First-principles data

Calculations on Hg2ZnTe3 [Cc, monoclinic] with HSE06 yield a formation energy per atom of -0.39 eV atom⁻¹.